Crystal	Case	Method	Computed widest gap near the Fermi level [eV]	Computed gap between filled and empty levels [eV]	Net spin moment of the cell [μB]	Largest spin moment on one atom [μB]
alpha-CuH₄O₄P₂	neutral H self-interstitial, 44 atoms per supercell	HSE06+D3(BJ)	2.120	0.490	3	0.786